1. (010) monoclinic AlBN2 surface (Cm), film thickness 6.7 Å: DFT-PBEsol EA 3.09 eV
2. (0001) 4H-Ge surface, 13.4-Å-thick slab passivated with hydrogen: RPBE EA 3.88 eV
3. (100) tetragonal BO4Sb surface (I-4), film thickness 9.6 Å: DFT-PBEsol EA 4.20 eV
4. (110) fluorite-type Cl2Sr surface (Fm-3m), film thickness 7.3 Å: DFT-PBEsol EA 1.55 eV
5. B8C4Se3Te, sheet: DFT-PBEsol (remark: doubtful) EA 2.91 eV
6. In4Al3GaSe4Te4, sheet: WC (remark: doubtful) EA 4.60 eV
7. Ga3PAs2 (P3m1), (11-20) surface, 3.9 Å film: DFT-PBEsol EA 3.74 eV
8. (11-20) trigonal AsIn3Sb2 surface (P3m1), film thickness 4.5 Å: DFT (LDA) EA 3.77 eV
9. Cd2AsCl (P3m1), (11-20) surface, 6.7 Å film: hybrid DFT (HSE06) EA 3.93 eV
10. (11-20) trigonal AlB2P3 surface (P3m1), film thickness 6.8 Å: HSEsol EA 4.48 eV
11. PbFCl-type FIPb, sheet, 1-layer: DFT-PBE EA 4.03 eV
12. SiGe (C2/c), (110) surface, 9.9 Å film, hydrogen-capped: AM05 EA 3.22 eV
13. hexagonal GaInS2 (P63mc), sheet, 2-layer slab: HSE06@PBE (remark: doubtful) EA 3.94 eV
14. zinc-blende InSb (F-43m), (110) surface, 18.8 Å film: DFT (r2SCAN) EA 4.21 eV [expt.: electron affinity 4.59 eV (single crystal, (110) face, photoelectric threshold minus gap)]
15. (010) orthorhombic AuLi3S2 surface (Ibam), film thickness 11.2 Å: DFT-PBEsol EA 2.11 eV
16. (100) monoclinic STe8 surface (C2), film thickness 11.0 Å: DFT-PBEsol (remark: doubtful: the k-points may have missed a band edge, or a crossing of bands) EA 3.96 eV